Simulation summary

transition-state theory on HSE06-D3(BJ)//r²SCAN+rVV10 predicts that the reaction PH3 → PH2* + H* (opening one of the surface's Si-O bonds) on SiO2 (amorphous, dried, strained exposed Si, 1.4 free OH/nm²) (1.45 nm² cell, gas at 10 Pa) (remark: r2SCAN+rVV10 missed its lab check on sticking probabilities; one patch of a glass that a learned potential made; the slab has a lower form; with estimated vibrations) has a log10(k/s⁻¹) from the adsorbed state at 250 °C of 3.6.